First-principles data

Calculations on substitutional Ir (IrC) in diamond (C) (M<sub>tot</sub> = 1 μ_B at q = 0, M<sub>tot</sub> = 0 μ_B at q = -1) with DD-r2SCAN yield a transition level above valence band (0/-1) of 4.52 eV and a transition level below conduction band (0/-1) of 1.07 eV.

With DD-RSH-CAM, we obtain for a K-for-Sc substitution (KSc) in Al<sub>7</sub>N<sub>8</sub>Sc (space group Cm) (chemically ordered alloy) a transition level above valence band (+2/+1) of 1.37 eV, a transition level below conduction band (+2/+1) of 4.64 eV, a transition level above valence band (+1/0) of 2.07 eV, a transition level below conduction band (+1/0) of 3.94 eV, a transition level above valence band (0/-1) of 2.60 eV and a transition level below conduction band (0/-1) of 3.40 eV.

With HSE, we obtain for a Nb-for-Zr substitution (NbZr) in monoclinic O<sub>2</sub>Zr (space group P2<sub>1</sub>/c) (M<sub>tot</sub> = 0 μ_B at q = +1, M<sub>tot</sub> = 1 μ_B at q = 0) a transition level above valence band (+1/0) of 3.82 eV and a transition level below conduction band (+1/0) of 1.47 eV.

Calculations on a defect pair of a Zn-for-Sn substitution and a missing O atom (ZnSn–VO) in rutile O<sub>2</sub>Sn (most favourable atomic arrangement for each defect charge) with DD-r2SCAN (remark: not checked against measurements) yield a transition level above valence band (+1/0) of 1.34 eV, a pressure coefficient of the transition level's height above the valence band (+1/0) of -7 meV/GPa and a pressure coefficient of the transition level's depth below the conduction band (+1/0) of 61 meV/GPa.

With HSE, we obtain for an interstitial W atom (W<sub>i</sub>) in baddeleyite-type HfO<sub>2</sub> (M<sub>tot</sub> = 0 μ_B at q = +6, M<sub>tot</sub> = 1 μ_B at q = +5) (remark: an unsure charge correction) a transition level above valence band (+6/+5) of 0.96 eV and a transition level below conduction band (+6/+5) of 4.76 eV.

With HSE, we obtain for a defect pair of an As-for-Si substitution and a P-for-C substitution (AsSi–PC) in 4H-CSi (C on h and Si on k, m = 0 μB at charge +2, m = 1 μB at charge +1, q = +2 in a metastable configuration) (remark: the same atoms are lower as another defect; one charge is never the lowest (negative U); the pair isn't bound at some charges) a transition level above valence band (+2/+1) of 2.53 eV and a transition level below conduction band (+2/+1) of 0.61 eV.

Calculations on an interstitial Mo atom (Mo<sub>i</sub>) in zircon-type O<sub>4</sub>SiZr with G0W0 from r2SCAN + r2SCAN relaxation energies (remark: a lower state may be missing; less sure for a partly filled d or f shell; an unsure finite-size correction; the host's gap may be too narrow; not converged with the cell's size; not checked against measurements) yield a transition level above valence band (+6/+5) of 0.78 eV.

With DD-r2SCAN, we obtain for a defect pair of a Mg-for-Hf substitution and a missing O atom (MgHf–VO) in HfO<sub>4</sub>Zr (space group Pc) (on the O sublattice with 2 Hf and 2 Zr neighbours, average bond length 2.19 Å, total magnetization 1 μB for q = -1 and 0 μB for q = -2, in a metastable structure at q = -1) a transition level above valence band (-1/-2) of 4.76 eV and a transition level below conduction band (-1/-2) of 1.57 eV.

With r2SCAN with HSE06 band edges, we obtain for a P-for-F substitution (PF) in trigonal FOY (remark: an unsure finite-size correction; the host's gap may be too narrow) a transition level above valence band (+6/+4) of 1.97 eV.

In the lab, Si (Fd-3m) shows a defect level above the valence band of 0.26 eV (single crystal, for Ru, donor, interstitial, DLTS). Calculations on an interstitial Ru atom (Ru<sub>i</sub>) in Si-I (M<sub>tot</sub> = 1 μ_B at q = +1, M<sub>tot</sub> = 2 μ_B at q = 0) with HISS (remark: this method missed its lab check) yield a transition level above valence band (+1/0) of 0.20 eV and a transition level below conduction band (+1/0) of 1.23 eV.

With HSE, we obtain for Nb on In's site in zinc-blende InP (space group F-43m) (in its lowest form at each charge) a transition level above valence band (+2/+1) of 0.25 eV, a pressure coefficient of the transition level's height above the valence band (+2/+1) of -20 meV/GPa and a pressure coefficient of the transition level's depth below the conduction band (+2/+1) of 109 meV/GPa.

With DD-RSH-CAM, we obtain for a Re-for-In substitution (ReIn) in AlAs<sub>4</sub>In<sub>3</sub> (space group P-43m) (chemically ordered alloy) (remark: spin-orbit coupling matters here, and is left out; less sure for a partly filled d or f shell) a transition level above valence band (+1/0) of 0.56 eV and a transition level below conduction band (+1/0) of 0.59 eV.

Calculations on a defect pair of a Ti-for-Si substitution and an interstitial H atom (Ti<sub>Si</sub>–H<sub>i</sub>) in β-N<sub>4</sub>Si<sub>3</sub> (space group P6<sub>3</sub>/m) (M<sub>tot</sub> = 0 μ_B at q = -1, M<sub>tot</sub> = 1 μ_B at q = -2) with HISS (remark: this method missed its lab check) yield a transition level above valence band (-1/-2) of 4.78 eV and a transition level below conduction band (-1/-2) of 1.85 eV.

With r2SCAN+rVV10 with HSE06 band edges, we obtain for an interstitial Cr atom (Cr<sub>i</sub>) in gamma-InSe (remark: a lower state may be missing; less sure for a partly filled d or f shell; a charge may not be stable) a transition level above valence band (+2/+1) of 0.23 eV and a transition level below conduction band (+2/+1) of 0.93 eV.

Calculations on the Ni adatom on freestanding monolayer 2H-WS<sub>2</sub> under 2% biaxial tensile strain with dielectric-dependent range-separated hybrid r2SCAN (remark: such values missed their lab check) yield a transition level above valence band (+1/0) of 0.47 eV, a transition level below conduction band (+1/0) of 1.95 eV and a transition level relative to the vacuum level (+1/0) of -5.85 eV.

With HSE, we obtain for a defect pair of an In-for-Ga substitution and a missing O atom (InGa–VO) in β-Ga<sub>2</sub>O<sub>3</sub> (space group C2/m) (most favourable atomic arrangement for each defect charge) (remark: the pair may not be bound; its two charges lie on unlike sites or axes; not checked against measurements) a transition level above valence band (+2/0) of 2.61 eV, a pressure coefficient of the transition level's height above the valence band (+2/0) of -27 meV/GPa and a pressure coefficient of the transition level's depth below the conduction band (+2/0) of 74 meV/GPa.

With r2SCAN+rVV10 with HSE06 band edges, we obtain for a P-for-Mg substitution (PMg) in MgSe<sub>2</sub>Zn (space group P-4m2) (chemically ordered alloy) (remark: a charge may not be stable; the host's gap may be too narrow) a transition level above valence band (+2/+1) of 0.64 eV and a transition level below conduction band (+2/+1) of 2.30 eV.

With r2SCAN+rVV10 on r2SCAN geometries, we obtain for amorphous silicon oxycarbide with 9% C and without H, containing one interstitial Y atom (ground-state site in each structural model, averaged over models) (remark: not checked against measurements; the glass is a bond-switching model) a transition level above valence band (+1/0) of 3.64 eV.

With r2SCAN+rVV10, we obtain for OH on Se's site in free-standing monolayer GeSe (puckered) (remark: one charge is never the lowest in HSE06 (negative U); such values missed their lab check) a transition level above valence band (+1/0) of 0.64 eV, a transition level below conduction band (+1/0) of 0.97 eV, a transition level relative to the vacuum level (+1/0) of -4.35 eV, a transition level above valence band (0/-1) of 0.60 eV, a transition level below conduction band (0/-1) of 1.01 eV and a transition level relative to the vacuum level (0/-1) of -4.39 eV.

With HSE06 on r2SCAN geometries, we obtain for interstitially incorporated Ir in amorphous Nb<sub>2</sub>O<sub>5</sub> (ground-state site in each structural model, averaged over models) (remark: not checked against measurements; a learned potential made the glass) a transition level above valence band (+3/+1) of 2.83 eV.

Calculations on a W-for-Si substitution (WSi) in CN<sub>4</sub>Si<sub>2</sub> (space group Aea2) with G0W0 from r2SCAN + r2SCAN relaxation energies (remark: spin-orbit coupling matters here, and is left out; less sure for a partly filled d or f shell; the host's gap may be too narrow; not converged with the cell's size; not checked against measurements) yield a transition level above valence band (+2/+1) of 1.81 eV.

Calculations on an interstitial Pt atom (Pt<sub>i</sub>) in zeta-Nb<sub>2</sub>O<sub>5</sub> with r2SCAN with HSE06 band edges (remark: a lower state may be missing; spin-orbit coupling matters here, and is left out; less sure for a partly filled d or f shell; an unsure finite-size correction; the carriers may be the host's own; a charge may not be stable; the host's gap is unsure) yield a transition level above valence band (+6/+5) of 0.48 eV and a transition level below conduction band (+6/+5) of 3.58 eV.

Calculations on a defect pair of a C-for-N substitution and a Zr-for-Al substitution (CN–ZrAl) in wurtzite AlN (most favourable atomic arrangement for each defect charge) with DD-r2SCAN (remark: not checked against measurements) yield a transition level above valence band (+1/0) of 1.69 eV, a pressure coefficient of the transition level's height above the valence band (+1/0) of 2 meV/GPa and a pressure coefficient of the transition level's depth below the conduction band (+1/0) of 42 meV/GPa.

Calculations on B on Se's site in orthorhombic Sb2Se3 (space group Pnma) (on the 4c site with 5 Sb neighbours at a mean 3.00 Å) with r2SCAN+rVV10 with HSE06 band edges yield a transition level above valence band (+3/+1) of 0.94 eV, a transition level below conduction band (+3/+1) of 0.47 eV, a transition level above valence band (+1/-1) of 1.00 eV, a transition level below conduction band (+1/-1) of 0.41 eV, a transition level above valence band (-1/-3) of 1.04 eV and a transition level below conduction band (-1/-3) of 0.38 eV.

With HISS, we obtain for Al on Ga's site next to Zn on Ga's site in wurtzite GaN (space group P63mc) (net spin 1 μB at charge 0 and 0 μB at charge -1) (remark: this method missed its lab check) a transition level above valence band (0/-1) of 0.67 eV and a transition level below conduction band (0/-1) of 3.39 eV.

Calculations on substitutional Zr on the S site in freestanding 2H-MoS<sub>2</sub> monolayer with dielectric-dependent range-separated hybrid r2SCAN (remark: such values missed their lab check) yield a transition level above valence band (+1/0) of 0.64 eV, a transition level below conduction band (+1/0) of 2.11 eV, a transition level relative to the vacuum level (+1/0) of -6.02 eV, a transition level above valence band (0/-1) of 2.76 eV, a transition level below conduction band (0/-1) of -0.01 eV and a transition level relative to the vacuum level (0/-1) of -3.90 eV.

Calculations on an adatom of Au on free-standing monolayer WSi2N4 with r2SCAN+rVV10 + SOC (remark: such values missed their lab check) yield a transition level above valence band (+1/0) of -0.35 eV, a transition level below conduction band (+1/0) of 2.58 eV, a transition level relative to the vacuum level (+1/0) of -5.57 eV, a transition level above valence band (0/-1) of 0.91 eV, a transition level below conduction band (0/-1) of 1.32 eV and a transition level relative to the vacuum level (0/-1) of -4.31 eV.

With DD-RSH-CAM, we obtain for a Ru-for-Mg substitution (RuMg) in MgSe<sub>8</sub>Zn<sub>7</sub> (space group F-43m) (chemically ordered alloy) (remark: less sure for a partly filled d or f shell) a transition level above valence band (0/-1) of 2.41 eV and a transition level below conduction band (0/-1) of 0.79 eV.

Calculations on a defect pair of a Ca-for-La substitution and a missing O atom (CaLa–VO) in rhombohedral AlLaO<sub>3</sub> (most favourable atomic arrangement for each defect charge) with HSE (remark: the pair may not be bound; its two charges lie on unlike sites or axes; not checked against measurements) yield a transition level above valence band (0/-1) of 4.13 eV.

With r²SCAN, we obtain for a missing Al atom (VAl) in B3 AlAs (M<sub>tot</sub> = 1 μ_B at q = -2, M<sub>tot</sub> = 0 μ_B at q = -3) (remark: this method missed its lab check) a transition level above valence band (-2/-3) of 1.18 eV and a transition level below conduction band (-2/-3) of 0.63 eV.

With HSE, we obtain for a defect pair of an As-for-Si substitution and a C-for-O substitution (AsSi–CO) in alpha-quartz O<sub>2</sub>Si (M<sub>tot</sub> = 1 μ_B at q = +2, M<sub>tot</sub> = 0 μ_B at q = +1) (remark: it has rearranged away from the named sites; the same atoms are lower as another defect) a transition level above valence band (+2/+1) of 1.01 eV and a transition level below conduction band (+2/+1) of 6.82 eV.

With DD-PBE0 on r2SCAN geometries, we obtain for an extra W atom in amorphous Zr2Al2O7 (mean over cells' lowest sites) (remark: not checked against measurements; a learned potential made the glass; an electronic state is unsure) a transition level above valence band (+1/0) of 4.58 eV.